Calculations on the (10-10) surface of wurtzite CdSe [P63mc] (14.9 Å film) with DFT-PBEsol yield a surface formation energy of 0.30 J/m².
Calculations on the (010) facet of LaTaO4 [Cmc21, no. 36] (7.5-Å-thick slab) with DFT-PBE yield a surface formation energy of 0.64 J/m².